{"formula": "Cu2SiO3", "sg": "#19", "xc": "DFT-r2SCAN", "E_f [eV atom⁻¹]": -1.6}
{"formula": "K2Si2O5·10H2O", "sg": "#5", "xc": "r²SCAN+rVV10", "E_f [eV atom⁻¹]": -1.5}